First-principles data

Compound & Case & Method & Remark & Adsorption energy before reaction (negative if bound) [eV] & Reaction energy (from the separated reactants to the product) [eV] \\
\hline
H-covered Si(001)-(2×1) with unrebonded SB step edges, apart from the reacting sites & reaction SiH3Cl(g) → SiH2Cl* + H* (dissociative adsorption) at two neighbouring atoms of a step's edge (bare Si and bare Si), 4.73 nm² cell & r2SCAN+rVV10 & not checked against measurements & -0.29 & -2.37 \\